Calculated properties

formula & symmetry & system & theory & remark & result & lab value \\
\hline
Mg3Sr3As4P2 & P-62m & - & r²SCAN & - & average volume per atom 25.0 Å3/atom & - \\
monoclinic arsenic telluride & - & (001) biaxial strain, ε = -2% & HSE06+D3 & - & computed energy band gap 0.64 eV & unstrained As2Te3 (C2/m): band gap = 1.0 eV (298 K) \\
Ba2Ca4HfO8 & I4/mmm & - & AM05 & - & average volume per atom 16.8 Å3/atom & - \\
InAlB2N4 & Pm & - & SevenNet-0 (machine-learned potential) & - & lowest ω_opt(Γ) (< 0 if imaginary) 80.96 1/cm & - \\
Ti2MoC2 & Cm & - & r²SCAN & - & average volume per atom 11.6 Å3/atom & - \\
Ga5AlN5As & P3m1 & - & PET-MAD-S 1.6 (machine-learned potential) & - & modulus of rigidity (Hill average) 75.81 GPa; VRH Young's modulus 194.9 GPa; C11 243.3 GPa; C12 107.5 GPa; C13 87.46 GPa; C33 314.3 GPa & - \\
HfNbCN & P4/mmm & - & r²SCAN & - & average volume per atom 11.4 Å3/atom & - \\
Ta2VN3 & P63/mmc & - & r2SCAN+SOC & - & formation enthalpy -1.08 eV/atom & - \\
Rb2CuAuC4 & Pmmm & at p = 1 GPa & HSE & without LO-TO splitting & maximum zone-center phonon frequency (no LO-TO splitting) 2094 1/cm & - \\
CdZnGeS4 & I-4 & - & vdW-DF-cx & - & average volume per atom 21.8 Å3/atom & - \\
LaGa6Zn & P4/mmm & - & PET-MAD-S 1.6 (machine-learned potential) & - & formation enthalpy -0.38 eV/atom & - \\
BaSrGa4 & F-43m & - & GGA-PBEsol & - & average volume per atom 22.9 Å3/atom & - \\
NiAs-type ScTe & P63/mmc & +3% uniaxial strain along [11-20] & LDA & without LO-TO splitting & maximum zone-center phonon frequency (no LO-TO splitting) 234 1/cm & - \\
YSH & P-6m2 & - & r²SCAN & - & average volume per atom 15.2 Å3/atom & - \\
NiAgSn8 & C222 & - & r²SCAN & - & near-Fermi-level density of states (DOS, window half-width ≈ 0.2 eV) 0.396 states/eV per atom; modulus of rigidity (Hill average) 23.65 GPa; VRH Young's modulus 62.36 GPa; Poisson's ratio ν_H in the Hill approximation 0.319; polycrystalline P-wave velocity 3.410 km s⁻¹; polycrystalline shear wave velocity 1.759 km s⁻¹ & - \\
AlVGe & P4/nmm & - & GGA-PBEsol & - & C33 308.4 GPa; C44 49.87 GPa; orientationally averaged unscreened plasma frequency 3.033 eV; Drude plasma frequency for light polarized in the basal plane 3.408 eV; c-axis Drude plasma frequency 2.091 eV; orientationally averaged ρλ figure of merit 16.00 10⁻¹⁶ Ω m² & - \\